Crystal; System; Functional; Remark; Minimum segregation energy over all sites, relative to a substitutional site in bulk HfO2 (negative if bound) [eV]
(100) twin boundary in monoclinic HfO2 with Y substituted on a Hf site; charge -1, one solute atom per 1.10 nm²; GGA-PBEsol; "not checked against measurements; no finite-size charge correction"; -0.05